## Zr5Ru4Cu (space group P4/mmm)
r2SCAN results
real part of the dielectric function at 633 nm: 1.9
ε_2 at 633 nm: 23

## Ta4CoP (space group I422)
r2SCAN results
Ta 5d contribution to N(E_F) in states per eV per Ta atom: 0.31
Co 3d contribution to N(E_F) in states per eV per Co atom: 0.41
P 3p contribution to N(E_F) in states per eV per P atom: 0.021